r²SCAN predicts that a Ga atom (with a share of the trapped electrons; neighbours O at 1.86, 1.90 and 1.91 Å; nearest metal Zn at 2.40 Å; 1.45 Å from the defect) at an O vacancy (charge 0; the missing O was bonded to 1 Ga and 3 Zn; nearest metals Ga at 1.4 Å, Zn at 1.7 Å, Zn at 2.0 Å, Zn at 2.3 Å and Zn at 3.4 Å) in Ga-Zn-O in the amorphous phase (Ga:Zn at. ratio 1:5) (remark: not checked against measurements; a learned potential made the glass; with the core hole its sign may differ) has an initial-state Ga 1s binding-energy shift (relative to its element's mean in the defect-free film) of -0.10 eV and an initial-state Ga 1s binding-energy shift (relative to the same atom without the defect) of 0.46 eV.
r²SCAN predicts that a Ga atom (bonded to 4 O; 2.60 Å from the defect) at interstitial H (charge -1; as a hydroxyl; nearest metals Zn at 2.3 Å, Zn at 2.4 Å, Ga at 2.6 Å, Zn at 2.6 Å and In at 3.0 Å) in amorphous phase of In-Ga-Zn-O with 1:3:6 cation stoichiometry (remark: not checked against measurements; a learned potential made the glass; metals trap two of the electrons, and in HSE06 such forms are almost never as stable as charge +1; includes a lasting rearrangement of the glass; without the cell's charged background, about 0.2 eV higher per unit of positive charge; with the core hole its sign may differ) has an initial-state Ga 1s binding-energy shift (relative to its element's mean in the defect-free film) of -0.52 eV and an initial-state Ga 1s binding-energy shift (relative to the same atom without the defect) of -0.43 eV.
r²SCAN gives a Ga atom (bonded to 5 O; to 4 O without the defect; 2.38 Å from the defect) at interstitial H (charge -1; as a hydroxyl; nearest metals Ga at 2.4 Å, Ga at 2.6 Å, Ga at 2.6 Å, Ga at 2.7 Å and Ga at 2.8 Å) in amorphous Ga2O3 (remark: not checked against measurements; a learned potential made the glass; metals trap two of the electrons; includes a lasting rearrangement of the glass; without the cell's charged background, about 0.2 eV higher per unit of positive charge; with the core hole its sign may differ) an initial-state Ga 1s binding-energy shift (relative to its element's mean in the defect-free film) of -0.28 eV and an initial-state Ga 1s binding-energy shift (relative to the same atom without the defect) of -0.03 eV.
r²SCAN predicts that a Ga atom (bonded to 4 O; to 5 O without the defect; 2.46 Å from the defect) at an O vacancy (charge +2; the missing O was bonded to 3 Ga; nearest metals Ga at 1.7 Å, Ga at 1.9 Å, Ga at 2.5 Å, Ga at 3.3 Å and Zn at 3.3 Å) in Ga-Zn-O in the amorphous phase (Ga:Zn at. ratio 2:1) (remark: not checked against measurements; a learned potential made the glass; includes a lasting rearrangement of the glass; without the cell's charged background, about 0.2 eV higher per unit of positive charge; with the core hole its sign may differ) has an initial-state Ga 1s binding-energy shift (relative to its element's mean in the defect-free film) of 0.37 eV and an initial-state Ga 1s binding-energy shift (relative to the same atom without the defect) of 0.56 eV.
r²SCAN gives a Ga atom (neighbours O at 1.89, 1.92, 1.96 and 2.01 Å; H at 1.67 Å; nearest metal In at 3.13 Å; 1.67 Å from the defect) at interstitial H (charge -1; as H on metal; nearest metals Ga at 1.7 Å, In at 1.9 Å, Ga at 2.8 Å, Ga at 3.0 Å and Ga at 3.0 Å) in amorphous phase of In-Ga-Zn-O with 2:3:1 cation stoichiometry (remark: not checked against measurements; a learned potential made the glass; usually not the lowest form at this charge; without the cell's charged background, about 0.2 eV higher per unit of positive charge; with the core hole its sign may differ) an initial-state Ga 1s binding-energy shift (relative to its element's mean in the defect-free film) of 0.28 eV and an initial-state Ga 1s binding-energy shift (relative to the same atom without the defect) of -0.12 eV.
r²SCAN predicts that a Ga atom (bonded to 4 O; 2.99 Å from the defect) at interstitial H (charge +1; as a hydroxyl; nearest metals Zn at 2.5 Å, Zn at 2.5 Å, Zn at 2.5 Å, Zn at 2.8 Å and Zn at 2.8 Å) in Ga-Zn-O in the amorphous phase (Ga:Zn at. ratio 1:2) (remark: not checked against measurements; a learned potential made the glass; without the cell's charged background, about 0.2 eV higher per unit of positive charge; with the core hole its sign may differ) has an initial-state Ga 1s binding-energy shift (relative to its element's mean in the defect-free film) of -0.05 eV and an initial-state Ga 1s binding-energy shift (relative to the same atom without the defect) of 0.19 eV.
r²SCAN gives a Ga atom (bonded to 4 O; 3.13 Å from the defect) at an O vacancy holding one H (charge +1; as H on metal; the missing O was bonded to 3 Ga; nearest metals Ga at 1.6 Å, Ga at 2.8 Å, Ga at 2.9 Å, In at 3.1 Å and Ga at 3.5 Å) in In-Ga-O in the amorphous phase (In:Ga at. ratio 1:2) (remark: not checked against measurements; a learned potential made the glass; without the cell's charged background, about 0.2 eV higher per unit of positive charge; with the core hole its sign may differ) an initial-state Ga 1s binding-energy shift (relative to its element's mean in the defect-free film) of -0.11 eV and an initial-state Ga 1s binding-energy shift (relative to the same atom without the defect) of -0.03 eV.
r²SCAN gives a Ga atom (bonded to 4 O; 2.92 Å from the defect) at an O vacancy holding one H (charge -1; as H on metal; the missing O was bonded to 1 In, 2 Ga and 1 Zn; nearest metals Ga at 1.8 Å, In at 1.9 Å, Ga at 2.3 Å, Zn at 2.3 Å and Ga at 3.5 Å) in amorphous phase of In-Ga-Zn-O with 3:2:1 cation stoichiometry (remark: not checked against measurements; a learned potential made the glass; metals trap two of the electrons, and in HSE06 such forms are almost never as stable as charge +1; without the cell's charged background, about 0.2 eV higher per unit of positive charge; with the core hole its sign may differ) an initial-state Ga 1s binding-energy shift (relative to its element's mean in the defect-free film) of 0.26 eV and an initial-state Ga 1s binding-energy shift (relative to the same atom without the defect) of 0.13 eV.
r²SCAN gives a Ga atom (bonded to 4 O; 3.48 Å from the defect) at an O vacancy with one H 4.0 Å away (charge -1; as H on metal; the missing O was bonded to 2 In and 1 Ga; the metals nearest to the vacant site are Zn at 1.7 Å, In at 2.0 Å, In at 2.5 Å, Zn at 3.0 Å and Ga at 3.5 Å) in a-InGaZnO4 (cooling rate 270 K/ps) (remark: not checked against measurements; a learned potential made the glass; it may ionize in a larger cell; metals trap two of the electrons, and in HSE06 such forms are almost never as stable as charge +1; without the cell's charged background, about 0.2 eV higher per unit of positive charge; with the core hole its sign may differ) an initial-state Ga 1s binding-energy shift (relative to its element's mean in the defect-free film) of -0.04 eV and an initial-state Ga 1s binding-energy shift (relative to the same atom without the defect) of -0.04 eV.
r²SCAN predicts that a Ga atom (bonded to 4 O; 3.41 Å from the defect) at an O vacancy holding two H (charge 0; as two H on metals; the missing O was bonded to 2 Ga and 1 Zn; nearest metals Ga at 1.8 Å, Ga at 1.9 Å, Zn at 2.4 Å, Zn at 2.6 Å and Ga at 3.4 Å) in amorphous Ga-Zn oxide (Ga:Zn = 1:1) (remark: not checked against measurements; a learned potential made the glass; includes a lasting rearrangement of the glass; with the core hole its sign may differ) has an initial-state Ga 1s binding-energy shift (relative to its element's mean in the defect-free film) of 0.58 eV and an initial-state Ga 1s binding-energy shift (relative to the same atom without the defect) of 0.16 eV.
r²SCAN predicts that a Ga atom (bonded to 5 O; 3.34 Å from the defect) at an O vacancy with one H 2.1 Å away (charge -1; as H on metal; the missing O was bonded to 1 In and 2 Ga; the metals nearest to the vacant site are Ga at 1.4 Å, In at 1.7 Å, Ga at 2.5 Å, Ga at 3.4 Å and Ga at 3.4 Å) in In-Ga-O in the amorphous phase (In:Ga at. ratio 1:1) (remark: not checked against measurements; a learned potential made the glass; the structure isn't a minimum in HSE06; metals trap two of the electrons, and in HSE06 such forms are almost never as stable as charge +1; without the cell's charged background, about 0.2 eV higher per unit of positive charge; with the core hole its sign may differ) has an initial-state Ga 1s binding-energy shift (relative to its element's mean in the defect-free film) of -0.33 eV and an initial-state Ga 1s binding-energy shift (relative to the same atom without the defect) of -0.10 eV.
r²SCAN gives a Ga atom (bonded to 4 O; 3.54 Å from the defect) at an O vacancy (charge 0; the missing O was bonded to 1 Ga and 2 Zn; nearest metals Ga at 1.4 Å, Zn at 1.5 Å, Zn at 2.1 Å, Zn at 3.1 Å and In at 3.5 Å) in amorphous phase of In-Ga-Zn-O with 2:1:3 cation stoichiometry (remark: not checked against measurements; a learned potential made the glass; with the core hole its sign may differ) an initial-state Ga 1s binding-energy shift (relative to its element's mean in the defect-free film) of 0.03 eV and an initial-state Ga 1s binding-energy shift (relative to the same atom without the defect) of 0.20 eV.
r²SCAN gives a Ga atom (neighbours O at 1.80, 1.82, 1.84 and 1.85 Å; nearest metal In at 3.03 Å) in amorphous phase of In-Ga-Zn-O with 3:1:1 cation stoichiometry (defect-free, quenched sample 5) (remark: not checked against measurements; a learned potential made the glass) an initial-state Ga 1s binding-energy shift (relative to its element's mean in the defect-free film) of -0.09 eV.
r²SCAN predicts that a Ga atom (neighbours O at 1.88, 1.89, 1.90 and 2.00 Å; H at 1.77 Å; nearest metal In at 2.96 Å; 1.77 Å from the defect) at interstitial H (charge -1; as H on metal; nearest metals Ga at 1.8 Å, In at 1.9 Å, Ga at 2.5 Å, Ga at 2.9 Å and Ga at 3.1 Å) in In-Ga-O in the amorphous phase (In:Ga at. ratio 2:1) (remark: not checked against measurements; a learned potential made the glass; usually not the lowest form at this charge; without the cell's charged background, about 0.2 eV higher per unit of positive charge; with the core hole its sign may differ) has an initial-state Ga 1s binding-energy shift (relative to its element's mean in the defect-free film) of -0.10 eV and an initial-state Ga 1s binding-energy shift (relative to the same atom without the defect) of -0.06 eV.
r²SCAN gives a Ga atom (bonded to 5 O; 3.59 Å from the defect) at interstitial H (charge -1; as H on metal; nearest metals Ga at 1.6 Å, In at 2.3 Å, Ga at 3.0 Å, In at 3.1 Å and Ga at 3.2 Å) in amorphous In-Ga oxide (In:Ga = 1:5) (remark: not checked against measurements; a learned potential made the glass; usually not the lowest form at this charge; without the cell's charged background, about 0.2 eV higher per unit of positive charge; with the core hole its sign may differ) an initial-state Ga 1s binding-energy shift (relative to its element's mean in the defect-free film) of -0.18 eV and an initial-state Ga 1s binding-energy shift (relative to the same atom without the defect) of 0.01 eV.
r²SCAN gives a Ga atom (bonded to 4 O; 3.78 Å from the defect) at an O vacancy holding one H (charge -1; as H on metal; the missing O was bonded to 1 In, 2 Ga and 1 Zn; nearest metals Zn at 2.1 Å, In at 2.2 Å, Ga at 2.2 Å, Ga at 2.8 Å and Zn at 3.1 Å) in amorphous phase of In-Ga-Zn-O with 1:4:1 cation stoichiometry (remark: not checked against measurements; a learned potential made the glass; it may ionize in a larger cell; metals trap two of the electrons, and in HSE06 such forms are almost never as stable as charge +1; without the cell's charged background, about 0.2 eV higher per unit of positive charge; with the core hole its sign may differ) an initial-state Ga 1s binding-energy shift (relative to its element's mean in the defect-free film) of -0.09 eV and an initial-state Ga 1s binding-energy shift (relative to the same atom without the defect) of 0.09 eV.